Simulation summary

Q: What does HSE06 ΔSCF on r²SCAN+rVV10 geometries give for a C atom (in a molecule with no bond to the surface; bonded to 3 H and C; one of 4 alike) of intact adsorbed SiH2(NEt2)2 on amorphous SiO2 with 4.1 OH per nm² (coverage 0.69 per nm²) (remark: its lab check passed, but had no case like this; one small patch, and a learned potential made the glass; the surface is metastable, as it has a lower form)?
A: The E_B(C 1s) (adsorbate-free surface E_vac = 0, calibrated to one experimental line) is 290.11 eV.